Calculated properties

formula & space group & method & mean plasma energy ħω_p [eV] \\
\hline
LaIr$_{5}$ & P6/mmm, #191 & r²SCAN, from the Fermi surface & 5.16 \\
Ac$_{2}$Al$_{9}$ & Cmcm, #63 & r²SCAN, from the Fermi surface & 3.88 \\